InGaAlN3 [P21] by PET-OMat-S (machine-learned potential) (remark: without LO-TO splitting) => top zone-centre optical mode 678 cm^-1
Fe2PtPd [I4/mmm] by PET-OMat-S (machine-learned potential) (remark: without LO-TO splitting) => top zone-centre optical mode 255 cm^-1
PtNiGeSi [P21/m] by DFT-PBE (remark: without LO-TO splitting) => top zone-centre optical mode 358 cm^-1
β-tin nitride [P63/m] by PET-OMAD-S (machine-learned potential) (remark: without LO-TO splitting) => top zone-centre optical mode 755 cm^-1
FeMoGe2 [P21] by PET-OMat-S (machine-learned potential) (remark: without LO-TO splitting) => top zone-centre optical mode 296 cm^-1
Mg2Ag5 [C2/m] by EAM (force field) (remark: without LO-TO splitting) => top zone-centre optical mode 304 cm^-1
Mn2CoNiP2 [Pmn21] by MACE-MPA-0 (machine-learned potential) (remark: without LO-TO splitting) => top zone-centre optical mode 404 cm^-1
ordered FeNiAs0.5P0.5 [R-3m] by PET-OMat-S (machine-learned potential) (remark: without LO-TO splitting) => top zone-centre optical mode 391 cm^-1
ordered HfTa0.5Nb0.5C2 [P4/mmm] by DFT-PBE (remark: without LO-TO splitting) => top zone-centre optical mode 657 cm^-1
FeCoPd [I4mm] by PET-OMat-S (machine-learned potential) (remark: doubtful: it relaxed to a cell whose proportions differ from the given one's by over 8%; without LO-TO splitting) => top zone-centre optical mode 267 cm^-1
CaMgC4 [Cm] by PET-OMAD-S (machine-learned potential) (remark: without LO-TO splitting) => top zone-centre optical mode 1869 cm^-1
MoCrSiGe [P21] by MACE-MPA-0 (machine-learned potential) (remark: without LO-TO splitting) => top zone-centre optical mode 373 cm^-1
PtPdSi2 [Pmc21] by PET-MAD-S 1.6 (machine-learned potential) (remark: without LO-TO splitting) => top zone-centre optical mode 388 cm^-1
Ni2AlAs [Pmc21] by MACE-MPA-0 (machine-learned potential) (remark: without LO-TO splitting) => top zone-centre optical mode 309 cm^-1
Pb3Sn2SeTe4 [I4mm] by PET-OMAD-S (machine-learned potential) (remark: without LO-TO splitting) => top zone-centre optical mode 113 cm^-1
WMoS3Te [Pmn21] by MACE-MPA-0+D3(BJ) (machine-learned potential) (remark: without LO-TO splitting) => top zone-centre optical mode 423 cm^-1